DFT results

When Al4Au2Sc3 (C2/m, no. 12) is calculated with r²SCAN+SOC, the volume is 18.3 A^3/atom. When C8H8Br4 (P21/c) (at 1 GPa) is calculated with DD-PBE0, the calculated direct band gap is 5.605 eV. We ran PET-MAD-S 1.6 (machine-learned potential) on Be4HgSSe4 (R3m, no. 160) and found that its bulk modulus K is 69 GPa. When Cr2Ta2Ti2C3 (C2/m, no. 12) is calculated with optB88-vdW, the calculated energy gap is 0.00 eV. When MoNbN2 (P-3m1, no. 164) is calculated with LAK, the calculated energy gap is 0.00 eV. We ran PET-OMAD-S (machine-learned potential) on Ba2Zn2Ge (C2/c) (remark: doubtful: it relaxed to a cell whose proportions differ from the given one's by over 8%) and found that its lowest Γ-point phonon frequency excluding acoustic modes (imaginary reported as negative) is 28.22 cm-1. We ran SevenNet-0 (machine-learned potential) on Al3RuW2 (R-3m, no. 166) and found that its stiffness matrix element C44 is 71.73 GPa, its νH is 0.337, its vL (polycrystal) is 5.276 km/s, its shear sound speed (polycrystalline) is 2.618 km/s and its θD^el is 357.4 K. We ran DFT (LDA) on GaAlSe2 (P-6m2) (-3% biaxial strain in the (0001) plane) and found that its direction-averaged hole mass mh (harmonic mean) is 0.429 m_0. When In4CuAu2 (C2/m, no. 12) (at 1 GPa) is calculated with mBEEF, the density of states within about 0.2 eV of the Fermi energy is 0.341 states/eV per atom. When Al3PtNi2 (P3m1, no. 156) (+0.5% biaxial strain in the (10-10) plane) is calculated with DFT-r2SCAN, the c-axis length is 12.15 Å, the crystallographic density Dx is 8.083 g/cc, the mean nearest-neighbour (NN) spacing is 2.471 Å, the shortest Ni nearest-neighbour distance is 2.418 Å, the largest Ni–ligand distance in the first coordination shell is 2.785 Å and the (10-10) out-of-plane strain is -0.489 %. We ran DFT-PBEsol on MnMg6As2 (P-62c, no. 190) (remark: not the ground state) and found that its volume is 19.9 A^3/atom. When Al2TeS (P4/mmm, no. 123) is calculated with DFT-PBEsol, the volume is 21.0 A^3/atom. When MgCd3SSe3 (P3m1, no. 156) is calculated with DFT-PBEsol, the stiffness matrix element C13 is 38.48 GPa, the stiffness matrix element C33 is 81.40 GPa, the stiffness matrix element C44 is 13.35 GPa, the νH is 0.368, the vL (polycrystal) is 3.866 km/s and the shear sound speed (polycrystalline) is 1.768 km/s. When VBiCl6 (R-3, no. 148) (+2% uniaxial strain along [0001]) is calculated with BEEF-vdW, the magnetic moment per atom is 0.25 μB per atom. We ran r²SCAN+rVV10 on NiSb4Te7 (P-3m1, no. 164) (at 8 GPa) and found that its unit cell dimension a is 4.000 Å, its c-axis length is 22.45 Å, its crystallographic density Dx is 7.680 g/cc, its mean nearest-neighbour (NN) spacing is 2.863 Å, its shortest Te nearest-neighbour distance is 2.637 Å and its largest Te–ligand distance in the first coordination shell is 3.047 Å. When La6InGe2 (P-62m) is calculated with DFT-PBEsol, the stiffness matrix element C33 is 64.33 GPa, the stiffness matrix element C44 is 22.30 GPa, the νH is 0.347, the vL (polycrystal) is 3.312 km/s, the shear sound speed (polycrystalline) is 1.603 km/s and the θD^el is 174.0 K.